Calculated properties

Crystal; Space group; Theory; Result
ordered Mg0.25Cd0.25Zn0.5O; R3m, rhombohedral; PBE+D3; "elastic stiffness coefficient c13 78.04 GPa; elastic stiffness coefficient c33 205.3 GPa; elastic stiffness coefficient c44 17.95 GPa; ν_H 0.393"
Sn2ZnNi; P-3m1, trigonal; LDA; "elastic stiffness coefficient c13 57.59 GPa; elastic stiffness coefficient c33 181.9 GPa; elastic stiffness coefficient c44 50.39 GPa"
ZnInAlS4; R3m; GGA-PBE; "elastic stiffness coefficient c13 50.42 GPa; elastic stiffness coefficient c33 126.1 GPa; elastic stiffness coefficient c44 30.93 GPa; ν_H 0.338; speed of sound (longitudinal, polycrystalline) 5.410 km s⁻¹; S-wave velocity of the polycrystalline material 2.680 km s⁻¹"
InScLi2O4; I-4m2, tetragonal; GGA-PBEsol; "elastic stiffness coefficient c13 76.92 GPa; elastic stiffness coefficient c33 86.19 GPa; elastic stiffness coefficient c44 79.48 GPa; ν_H 0.256; speed of sound (longitudinal, polycrystalline) 6.364 km s⁻¹; S-wave velocity of the polycrystalline material 3.644 km s⁻¹"
ordered In0.8Al0.2P; R3m, rhombohedral; PBE+D4; "elastic stiffness coefficient c13 38.70 GPa; elastic stiffness coefficient c33 131.6 GPa; elastic stiffness coefficient c44 29.43 GPa"
FeLa3O6; R3, rhombohedral; GGA-PBEsol; "elastic stiffness coefficient c13 80.51 GPa; elastic stiffness coefficient c33 97.86 GPa; elastic stiffness coefficient c44 34.44 GPa; maximum spin magnetic moment on a single atom 3.753 μ_B; ν_H 0.354"
ordered Sn0.5Si0.5C; P63mc, hexagonal; GGA-PBE; "elastic stiffness coefficient c13 56.18 GPa; elastic stiffness coefficient c33 386.0 GPa; elastic stiffness coefficient c44 97.75 GPa"
AlGa2PAs2; I-4m2, tetragonal; GGA-PBEsol; "elastic stiffness coefficient c13 54.40 GPa; elastic stiffness coefficient c33 117.2 GPa; elastic stiffness coefficient c44 56.47 GPa"
MoZrN2; P-6m2, hexagonal; GGA-PBE; "elastic stiffness coefficient c13 209.0 GPa; elastic stiffness coefficient c33 404.8 GPa; elastic stiffness coefficient c44 131.9 GPa"
CdHgZn3S5; R3m; GGA-PBEsol; "elastic stiffness coefficient c13 47.17 GPa; elastic stiffness coefficient c33 131.0 GPa; elastic stiffness coefficient c44 19.11 GPa"
ordered Ga0.5Al0.5As0.5Sb0.5; P3m1, trigonal; LDA; "elastic stiffness coefficient c13 30.86 GPa; elastic stiffness coefficient c33 136.9 GPa; elastic stiffness coefficient c44 28.17 GPa; ν_H 0.268; estimated Vickers hardness (empirical correlation) 5.423 GPa; speed of sound (longitudinal, polycrystalline) 4.821 km s⁻¹"
AlBi2ScO6; R3, rhombohedral; GGA-PBE; "elastic stiffness coefficient c13 51.45 GPa; elastic stiffness coefficient c33 155.3 GPa; elastic stiffness coefficient c44 59.29 GPa"
Sn2CuAu; P-3m1, trigonal; GGA-PBE; "elastic stiffness coefficient c13 52.11 GPa; elastic stiffness coefficient c33 143.5 GPa; elastic stiffness coefficient c44 35.10 GPa"
SnZnCdNi; P3m1, trigonal; GGA-PBEsol; "elastic stiffness coefficient c13 62.06 GPa; elastic stiffness coefficient c33 148.0 GPa; elastic stiffness coefficient c44 21.15 GPa; ν_H 0.374; speed of sound (longitudinal, polycrystalline) 3.662 km s⁻¹; S-wave velocity of the polycrystalline material 1.643 km s⁻¹"
ordered FeS0.5Se0.5; P4mm, tetragonal; rev-vdW-DF2; "elastic stiffness coefficient c13 19.74 GPa; elastic stiffness coefficient c33 37.31 GPa; elastic stiffness coefficient c44 12.41 GPa; ν_H 0.251"
GaInS3; R32, rhombohedral; GGA-PBEsol; "elastic stiffness coefficient c13 57.30 GPa; elastic stiffness coefficient c33 133.7 GPa; elastic stiffness coefficient c44 22.61 GPa"
AlInS3; R3c, rhombohedral; GGA-PBE; "elastic stiffness coefficient c13 45.98 GPa; elastic stiffness coefficient c33 130.9 GPa; elastic stiffness coefficient c44 30.56 GPa; ν_H 0.304; speed of sound (longitudinal, polycrystalline) 5.723 km s⁻¹; S-wave velocity of the polycrystalline material 3.034 km s⁻¹"
ordered Ga0.2Al0.8P0.6As0.4; R3m, rhombohedral; GGA-PBEsol; "elastic stiffness coefficient c13 41.99 GPa; elastic stiffness coefficient c33 155.9 GPa; elastic stiffness coefficient c44 38.77 GPa"
Zn3Cd2MgO6; P3m1, trigonal; GGA-PBE; "elastic stiffness coefficient c13 83.22 GPa; elastic stiffness coefficient c33 188.3 GPa; elastic stiffness coefficient c44 25.66 GPa"
WZrC2; P-6m2, hexagonal; GGA-PBEsol; "elastic stiffness coefficient c13 163.5 GPa; elastic stiffness coefficient c33 627.9 GPa; elastic stiffness coefficient c44 122.7 GPa; ν_H 0.277; speed of sound (longitudinal, polycrystalline) 6.876 km s⁻¹; S-wave velocity of the polycrystalline material 3.821 km s⁻¹"
PbSrF4; R-3m, rhombohedral; GGA-PBEsol; "elastic stiffness coefficient c13 57.97 GPa; elastic stiffness coefficient c33 111.2 GPa; elastic stiffness coefficient c44 30.52 GPa; ν_H 0.331; speed of sound (longitudinal, polycrystalline) 4.278 km s⁻¹; S-wave velocity of the polycrystalline material 2.148 km s⁻¹"
AlFeMo; I4mm, tetragonal; GGA-PBEsol; "elastic stiffness coefficient c13 178.9 GPa; elastic stiffness coefficient c33 288.0 GPa; elastic stiffness coefficient c44 160.2 GPa; ν_H 0.277; speed of sound (longitudinal, polycrystalline) 6.924 km s⁻¹; S-wave velocity of the polycrystalline material 3.847 km s⁻¹"
ordered Mg0.5Cd0.25Zn0.25O; R3m, rhombohedral; GGA-PBE; "elastic stiffness coefficient c13 86.30 GPa; elastic stiffness coefficient c33 283.0 GPa; elastic stiffness coefficient c44 61.84 GPa"
MoHfC; P3m1, trigonal; GGA-PBE; "elastic stiffness coefficient c13 121.3 GPa; elastic stiffness coefficient c33 384.1 GPa; elastic stiffness coefficient c44 41.42 GPa"
AlCo2Fe3; P4/mmm, tetragonal; GGA-PBEsol; "elastic stiffness coefficient c13 176.8 GPa; elastic stiffness coefficient c33 212.7 GPa; elastic stiffness coefficient c44 138.8 GPa; maximum spin magnetic moment on a single atom 2.652 μ_B; ν_H 0.327; speed of sound (longitudinal, polycrystalline) 6.157 km s⁻¹"
TiSiC2; P63mc, hexagonal; GGA-PBEsol; "elastic stiffness coefficient c13 129.7 GPa; elastic stiffness coefficient c33 244.9 GPa; elastic stiffness coefficient c44 53.67 GPa; ν_H 0.322; speed of sound (longitudinal, polycrystalline) 8.966 km s⁻¹; S-wave velocity of the polycrystalline material 4.595 km s⁻¹"
GaCuPCl; R3m, rhombohedral; GGA-PBE; "elastic stiffness coefficient c13 26.49 GPa; elastic stiffness coefficient c33 93.39 GPa; elastic stiffness coefficient c44 20.27 GPa; ν_H 0.278; speed of sound (longitudinal, polycrystalline) 4.828 km s⁻¹; S-wave velocity of the polycrystalline material 2.675 km s⁻¹"
TiCs2Cl3Br3; R3m, rhombohedral; GGA-PBEsol; "elastic stiffness coefficient c13 6.16 GPa; elastic stiffness coefficient c33 20.83 GPa; elastic stiffness coefficient c44 5.39 GPa"
InScYN3; I4mm, tetragonal; GGA-PBE; "elastic stiffness coefficient c13 115.5 GPa; elastic stiffness coefficient c33 233.7 GPa; elastic stiffness coefficient c44 112.5 GPa; ν_H 0.243; speed of sound (longitudinal, polycrystalline) 6.994 km s⁻¹; S-wave velocity of the polycrystalline material 4.074 km s⁻¹"
YSc2InN4; I-4m2; GGA-PBE; "elastic stiffness coefficient c13 109.5 GPa; elastic stiffness coefficient c33 312.2 GPa; elastic stiffness coefficient c44 131.1 GPa"
SnInAg; P3m1, trigonal; GGA-PBEsol; "elastic stiffness coefficient c13 55.18 GPa; elastic stiffness coefficient c33 108.9 GPa; elastic stiffness coefficient c44 28.40 GPa; ν_H 0.379; speed of sound (longitudinal, polycrystalline) 3.144 km s⁻¹; S-wave velocity of the polycrystalline material 1.389 km s⁻¹"
Sn2GeSeTe2; P3m1, trigonal; GGA-PBEsol; "elastic stiffness coefficient c13 29.34 GPa; elastic stiffness coefficient c33 53.64 GPa; elastic stiffness coefficient c44 38.38 GPa; ν_H 0.233"